DFT results

Within HSE06, a CoPTe(010) slab (P2₁/c, monoclinic) (thickness t = 11.5 Å) is found to have a theoretical smallest direct gap of 0.453 eV.
Within PET-OMat-S (machine-learned potential), a neutral C interstitial in Mg3RhAg (Cmcm) (30-atom cell, from the pure elements) is found to have a formation energy of 1.57 eV.
Within HSEsol, a (001) film of GeO2 (about 10 Å thick, with Te for the outermost O) is found to have an ionization energy of 6.12 eV.
Within HSE06, a neutral Cl-on-Au antisite (Cl_Au) in a sheet of AgAuCl₄ (calculated in a cell of 36 atoms) is found to have an electron affinity of 5.38 eV.
Within r2SCAN, Ni replacing Ir (Ni_Ir) (site 1 of 3) in Y₂Ir₄CoSi₃ (P-4m2, tetragonal) (1 of 16 replaced) is found to have a lattice constant a of 4.064 Å, a lattice constant c of 9.956 Å, a mean distance from the doped site to its 4 nearest neighbours of 2.398 Å and a change in volume per atom of -0.502 %.
a MnFeNi₂(11-20) slab (R3m, rhombohedral) (thickness t = 6.1 Å) was studied in PBEsol (remark: doubtful), where its surface energy equals 2.83 J/m2.
Sc replacing Sb (Sc_Sb) in Cu₃SbSe₄ (I-42m, tetragonal) (1 of 4 replaced) was studied in SevenNet-0 (machine-learned potential), where its substitution energy equals -2.75 eV.
Within HSE06, the (111) surface of L12 PtNi3 (Pm-3m) (8.3 Å film) is found to have a density of states within about 0.2 eV of the Fermi level of 0.338 states/eV per atom, a spin polarisation near the Fermi level of -1.83 % and a largest spin moment on one atom of 1.163 μB.
a TaFeGe(10-10) slab (P-62m, hexagonal) (thickness t = 21.4 Å) was studied in r2SCAN, where its density of states within about 0.2 eV of the Fermi level equals 0.597 states/eV per atom, its spin polarisation near the Fermi level equals -7.14 % and its largest spin moment on one atom equals 2.876 μB.
an ordered Cd₀.₈Hg₀.₂S(100) slab (Imm2, orthorhombic) (thickness t = 8.3 Å) was studied in MS2, where its electron affinity equals 4.31 eV.
IrMoO₅ (Amm2, orthorhombic) was studied in r2SCAN (remark: doubtful: the average over energy may be far from the value at the Fermi level itself, and can even change the other way), where its density of states within about 0.4 eV of the Fermi level equals 0.298 states/eV per atom.
Within PBEsol, LiCu₂TaS₄ (P-42m, tetragonal) (remark: doubtful) is found to have a hole mass (harmonic mean over directions) of 0.842 m_e.